Crystal, System, Method, Remark, Result
clean monoclinic ZrO2(-111) slab, "I atom (bonded to 2 Zr of the surface) of reacted SiH2I2 (split into H2ISi (on O and Zr) and I (on Zr)), at a coverage of 0.75/nm²", HSE06 ΔSCF on r2SCAN+rVV10 geometries, not checked against measurements; other products may be lower, core-level I 3d5/2 binding-energy shift (relative to I bonded to Si in gaseous SiH2I2) -2.63 eV
bare CoSi2(111) slab whose topmost trilayer is Si–Co–Si, "I atom (bonded to H, and to Co of the surface) of intact adsorbed HI, at a coverage of 0.91/nm²", r2SCAN ΔSCF on r2SCAN+rVV10 geometries, "not checked against measurements; at best metastable, as a reacted form is lower", "core-level I 3d5/2 binding-energy shift (relative to I bonded to H in gaseous HI, after adding the adsorbate-free surface's work function) -1.46 eV; initial-state part of the I 3d5/2 shift (relative to I bonded to H in gaseous HI, after adding the adsorbate-free surface's work function) 2.19 eV; final-state (screening) part of the I 3d5/2 shift (relative to I bonded to H in gaseous HI, after adding the adsorbate-free surface's work function) -3.65 eV"
(110) surface of molybdenum with a 2×1 superstructure of oxygen in threefold hollows at half-monolayer coverage, "I atom (bonded to 3 Mo of the surface; one of 2 alike) of reacted SiH2I2 (split into SiH2 (on O) and 2 × I (on Mo)), at a coverage of 0.89/nm²", PBEsol ΔSCF on r2SCAN+rVV10 geometries, not checked against measurements; other products may be lower, "core-level I 3d5/2 binding-energy shift (relative to I bonded to Si in gaseous SiH2I2, after adding the adsorbate-free surface's work function) -1.81 eV"
clean NiAl(110) surface, "I atom (bonded to Ti, and to Al of the surface; one of 2 alike) of intact adsorbed TiI4, at a coverage of 1.08/nm²", RPBE ΔSCF on r2SCAN+rVV10 geometries, "not checked against measurements; at best metastable, as a reacted form is lower", "core-level I 3d5/2 binding-energy shift (relative to I bonded to Ti in gaseous titanium tetraiodide, after adding the adsorbate-free surface's work function) -1.99 eV"
β-Si3N4(0001) with 6.0 NH2 and 6.0 NH per nm², "I atom (in H7HfIN3Si; bonded to Si) of the adsorbed product of the step Hf-N-H* + SiH2I2 → Hf-N-SiH2I* + HI (earlier: HfCl4 binds at N-H and loses Cl as HCl, then NH3 replaces the grafted group's Cl with NH2, releasing HCl (three times)), coverage 0.67 per nm²", PBEsol ΔSCF on r2SCAN+rVV10 geometries, not checked against measurements; the product may have lower forms, core-level I 3d5/2 binding-energy shift (relative to I bonded to Si in gaseous SiH2I2) -2.70 eV
"TiN(111), with a full layer of O in the places of the next N, and H on one O in three", "I atom (bonded to Hf; accepting an H bond from O; one of 4 alike) of intact adsorbed HfI4, coverage 1.08 per nm²", r2SCAN ΔSCF on r2SCAN+rVV10 geometries, not checked against measurements; an idealized termination, "core-level I 3d5/2 binding-energy shift (relative to I bonded to Hf in gaseous HfI4, after adding the adsorbate-free surface's work function) -3.43 eV; initial-state part of the I 3d5/2 shift (relative to I bonded to Hf in gaseous HfI4, after adding the adsorbate-free surface's work function) -2.09 eV; final-state (screening) part of the I 3d5/2 shift (relative to I bonded to Hf in gaseous HfI4, after adding the adsorbate-free surface's work function) -1.34 eV"
"bare, unpassivated amorphous InGaZnO4", "I atom (bonded to Si, and to In of the surface) of intact adsorbed SiH2I2, at a coverage of 0.86/nm²", r2SCAN ΔSCF on r2SCAN+rVV10 geometries, "not checked against measurements; one small patch, and a learned potential made the glass; at best metastable, as a reacted form is lower", core-level I 3d5/2 binding-energy shift (relative to I bonded to Si in gaseous SiH2I2) -0.36 eV; initial-state part of the I 3d5/2 shift (relative to I bonded to Si in gaseous SiH2I2) 1.14 eV; final-state (screening) part of the I 3d5/2 shift (relative to I bonded to Si in gaseous SiH2I2) -1.50 eV
bare Cu(111), "I atom (bonded to 3 Cu of the surface; one of 4 alike) of reacted SnI4 (split into I2Sn (on Cu) and 2 × I (on Cu)), coverage 1.14 per nm²", RPBE ΔSCF on r2SCAN+rVV10 geometries, not checked against measurements; other products may be lower, "core-level I 3d5/2 binding-energy shift (relative to I bonded to Sn in gaseous SnI4, after adding the adsorbate-free surface's work function) -2.16 eV"
Ir(111)-(2×2) with 0.25 ML of O in fcc sites, "I atom (in HfI3; bonded to Hf, and to Ir of the surface; one of 2 alike) of reacted HfI4 (split into HfI3 (on Ir and O) and I (on Ir)), at a coverage of 0.98/nm²", RPBE ΔSCF on r2SCAN+rVV10 geometries, not checked against measurements; other products may be lower, "core-level I 3d5/2 binding-energy shift (relative to I bonded to Hf in gaseous HfI4, after adding the adsorbate-free surface's work function) -1.62 eV"
am-SiO2 with a surface OH concentration of 4.1 per nm², "I atom (in a molecule with no bond to the surface; bonded to C; accepting 2 H bonds from O) of intact adsorbed EtI, at a coverage of 0.69/nm²", PBEsol ΔSCF on r2SCAN+rVV10 geometries, "not checked against measurements; one small patch, and a learned potential made the glass; the surface is metastable, as it has a lower form", core-level I 3d5/2 binding-energy shift (relative to I bonded to C in gaseous EtI) -0.24 eV
Ru(0001)-(2×2) with 0.25 ML of O in hcp sites, "I atom (bonded to Hf) of intact adsorbed HfI4, at a coverage of 0.99/nm²", r2SCAN ΔSCF on r2SCAN+rVV10 geometries, "not checked against measurements; partly dissociated, with a bond stretched by over 18%; a bond of the surface opens", "core-level I 3d5/2 binding-energy shift (relative to I bonded to Hf in gaseous HfI4, after adding the adsorbate-free surface's work function) -1.94 eV; initial-state part of the I 3d5/2 shift (relative to I bonded to Hf in gaseous HfI4, after adding the adsorbate-free surface's work function) -0.24 eV; final-state (screening) part of the I 3d5/2 shift (relative to I bonded to Hf in gaseous HfI4, after adding the adsorbate-free surface's work function) -1.70 eV"
hydroxylated (-111) surface of monoclinic HfO2 with 2.3 terminal and 2.3 bridging OH groups per nm², "I atom (bonded to Hf of the surface; accepting an H bond from O) of reacted HI (split into I (on Hf) and H (on O)), at a coverage of 0.76/nm²", PBEsol ΔSCF on r2SCAN+rVV10 geometries, not checked against measurements; other products may be lower, core-level I 3d5/2 binding-energy shift (relative to I bonded to H in gaseous HI) -3.83 eV
clean RuAl(110) surface, "I atom (in ISi; bonded to Si) of reacted SiI4 (split into ISi (on Ru) and 3 × I (on Ru)), at a coverage of 1.00/nm²", r2SCAN ΔSCF on r2SCAN+rVV10 geometries, "not checked against measurements; other products may be lower; a charge-transfer final state, so the main line may lie higher", "core-level I 3d5/2 binding-energy shift (relative to I bonded to Si in gaseous SiI4, after adding the adsorbate-free surface's work function) -2.15 eV; final-state (screening) part of the I 3d5/2 shift (relative to I bonded to Si in gaseous SiI4, after adding the adsorbate-free surface's work function) -2.11 eV"
"clean NiSi(010) (Pnma setting, b the shortest axis)", "I atom (bonded to Si and Ni of the surface; one of 2 alike) of reacted SiI4 (split into I2Si (on Ni and Si) and 2 × I (on Ni and Si)), at a coverage of 0.89/nm²", PBEsol ΔSCF on r2SCAN+rVV10 geometries, "not checked against measurements; the thin slab distorts; the surface is metastable, as it has a lower form; other products may be lower", "core-level I 3d5/2 binding-energy shift (relative to I bonded to Si in gaseous SiI4, after adding the adsorbate-free surface's work function) -2.23 eV"
bare Si(100) in the p(2×2) buckled-dimer reconstruction, "I atom (bonded to Si; one of 3 alike) of intact adsorbed SiI4, at a coverage of 0.85/nm²", r2SCAN ΔSCF on r2SCAN+rVV10 geometries, "not checked against measurements; at best metastable, as a reacted form is lower; less sure, as electrons probably drifted into a level that the hole pulls down", core-level I 3d5/2 binding-energy shift (relative to I bonded to Si in gaseous SiI4) -1.21 eV; final-state (screening) part of the I 3d5/2 shift (relative to I bonded to Si in gaseous SiI4) -1.90 eV
am-Al2O3 with a surface OH concentration of 7.2 per nm², "I atom (no bond to the surface; accepting 3 H bonds from O) of reacted SiI4 (split into I3Si (on O) and I (with no bond to the surface)), at a coverage of 0.90/nm²", r2SCAN ΔSCF on r2SCAN+rVV10 geometries, "not checked against measurements; one small patch, and a learned potential made the glass; the surface is metastable, as it has a lower form; other products may be lower", core-level I 3d5/2 binding-energy shift (relative to I bonded to Si in gaseous SiI4) -2.89 eV; initial-state part of the I 3d5/2 shift (relative to I bonded to Si in gaseous SiI4) -2.21 eV; final-state (screening) part of the I 3d5/2 shift (relative to I bonded to Si in gaseous SiI4) -0.68 eV